Simulation summary

Q: What does r2SCAN give for the recoil ejection of WH from the surface of initially bare W(110), then modified (added H: 21.2 per nm²) (kick along the outward normal to the group WH as a whole with ligands that it shared with its neighbours, which has 10 W-W, 3 W-H and 1 H-W bonds to the surface and whose W lies 1.21 Å below the highest atom, 0.85 nm² cell at 0 K)?
A: The mean Bader charge of the H bonded to it (before the kick) is -0.32 e and the mean Bader charge of the W bonded to it (before the kick) is 0.28 e.